{"compound": "In-Ga-Zn oxide (amorphous, 4:2:3 metal atomic ratio)", "system": "In atom (with a share of the trapped electrons; neighbours O at 2.08, 2.13 and 2.17 Å; nearest metal In at 2.84 Å; 1.72 Å from the defect) at an O vacancy (charge 0; the missing O was bonded to 2 In and 2 Zn; nearest metals In at 1.7 Å, In at 2.2 Å, Zn at 2.2 Å, Zn at 2.6 Å and In at 3.4 Å)", "method": "r²SCAN", "remark": "a learned potential made the glass", "number of s electrons gained within the atom's sphere on introducing the defect": 0.13}
{"compound": "Cl substituting for Al at the Σ11 (113)[1-10] symmetric tilt grain boundary in L12 Al3Sc", "system": "one solute atom per 1.11 nm²", "method": "RPBE", "remark": "not checked against measurements", "min E_seg vs. substitutional solute in bulk Al3Sc (E_seg < 0: segregation favored) [eV]": -1.28}
{"compound": "CH3CH* dissociation into CH3* and CH* on Ru(10-11)", "method": "harmonic transition-state theory on optB88-vdW//rev-vdW-DF2", "remark": "the same calculation in rev-vdW-DF2 missed its lab check on barriers", "decadic logarithm of the forward rate coefficient in s⁻¹ at 200 °C": 3.2, "decadic logarithm of the forward rate coefficient in s⁻¹ at 300 °C": 5.0, "decadic logarithm of the forward rate coefficient in s⁻¹ at 400 °C": 6.2, "log10 kb (s⁻¹ per site, unit coverages) at 300 °C": -2.7}
{"compound": "amorphous In-Zn mixed oxide with a molar In-to-Zn ratio of 1:1", "system": "Zn atom (bonded to 4 O at 1.92 to 2.02 Å), defect-free, quenched sample 3", "method": "r²SCAN", "remark": "such values missed their lab check; a learned potential made the glass", "zinc-67 quadrupolar coupling C_Q [MHz]": 22.4, "quadrupole asymmetry parameter η": 0.66}
{"compound": "surface reaction CCHCHCC_ads → CHCHCC_ads + C_ads at the Al/Ir-terminated (110) surface of IrAl", "method": "rev-vdW-DF2", "remark": "the barrier may be too low, as DFT didn't follow the whole path", "length of the breaking C-C bond at the TS [Å]": 2.19, "absolute value of the transition-state imaginary frequency, frozen slab [cm-1]": 189, "net charge on the adsorbate at the saddle point (Bader partitioning) [e]": -1.95, "ZPE(TS) − ZPE(reactant state) [eV]": -0.08}
{"compound": "gaseous Rh(MeCp)(CO)2", "system": "name: dicarbonyl(methylcyclopentadienyl)rhodium", "method": "binary-encounter-Bethe (BEB) theory on Hartree-Fock orbitals with an ωB97M-V threshold", "remark": "not checked against measurements; Hartree-Fock's electronic state may differ from DFT's", "electron-impact total ionization cross section (TICS) at 50 eV [Å²]": 20.9, "electron-impact total ionization cross section (TICS) at 70 eV [Å²]": 22.6, "electron-impact total ionization cross section (TICS) at 100 eV [Å²]": 22.6, "electron-impact total ionization cross section (TICS) at 200 eV [Å²]": 18.6, "electron-impact total ionization cross section (TICS) at 500 eV [Å²]": 11.3, "electron-impact total ionization cross section (TICS) at 1000 eV [Å²]": 6.93}
{"compound": "ordered Hf0.5Zr0.5O2", "space_group": "Pc, #7", "system": "substitutional silicon impurity at the hafnium site (Si_Hf), polar orthorhombic phase, Hf and Zr in alternate (001) planes, charge +1, spin 1/2, about C1 symmetry, nucleus: Hf with 7 O at 2.04 to 2.22 Å, 2.04 Å from the atom with the most spin", "method": "HSE", "remark": "the isotropic part lacks core polarization", "smallest-magnitude principal value of the ¹⁷⁷Hf hyperfine tensor [MHz]": -25.5, "¹⁷⁷Hf HFC principal value Aii (second largest in magnitude) [MHz]": -26.9, "¹⁷⁷Hf HFC principal value Aii (greatest in magnitude) [MHz]": -27.6}
{"compound": "loss of Br⁻ from WBr6 on gas-phase electron attachment to leave neutral WBr5", "method": "B2GP-PLYP-D3(BJ)//ωB97X-D3(BJ)", "remark": "not checked against measurements", "reaction threshold energy from thermochemistry at 0 K [eV]": -1.54}